Compound & Space group & Theory & Heat of formation [eV/atom] \\
\hline
samarium magnesium manganese silicide Sm3MgMn4Si4 & P4mm, No. 99 & r²SCAN & -0.54 \\
scandium nitride Sc3N2 & R-3m, No. 166 & r²SCAN & -1.74 \\
NiBe2 intermetallic & Fddd, No. 70 & r²SCAN & -0.33 \\
RbAg2In9 intermetallic & I41/amd, No. 141 & r²SCAN & -0.08 \\
WRh6Sn intermetallic & P4/mmm, No. 123 & r²SCAN & -0.33 \\
strontium gold antimonide Sr2Au3Sb & Imm2, No. 44 & r²SCAN & -0.87 \\
grattarolaite (Fe3O3(PO4)) & - & r2SCAN+U & -1.97 \\
Na2MgSn intermetallic & P63/mmc, No. 194 & r²SCAN & -0.28 \\
BaBi2Nb2O9 & I4/mmm & HSE06 & -2.27 \\
Na3Sn5 intermetallic & I4/mmm, No. 139 & r²SCAN & -0.13 \\
InNbO4 & C2/m & r²SCAN & -2.46 \\
Pr2Ga intermetallic & Pnma, No. 62 & r2SCAN+rVV10 & -0.46 \\